DFT results

reaction MnOF(g) + e⁻ → MnF⁺(g) + O⁻(g) + e⁻ by PBE0-D3(BJ)//ωB97X-D3(BJ) (remark: not checked against measurements) => 0 K thermochemical threshold energy 10.64 eV
gas-phase dissociative ionization e⁻ + MoCpCl(CO)3 → MoCp(CO)3 + Cl⁺ + 2 e⁻ by ωB97M-V//ωB97X-D3(BJ) (remark: not checked against measurements) => 0 K thermochemical threshold energy 16.17 eV
the gas-phase ion-pair formation e⁻ + SbH2(OEt) → SbH2⁻ + OEt⁺ (rearranged) + e⁻ by ωB97M-V//ωB97X-D3(BJ) (remark: not checked against measurements) => 0 K thermochemical threshold energy 7.61 eV
gas-phase EI fragmentation TiHF + e⁻ → [TiH]⁺ + F + 2e⁻ by ωB97M-V//ωB97X-D3(BJ) (remark: not checked against measurements) => 0 K thermochemical threshold energy 12.82 eV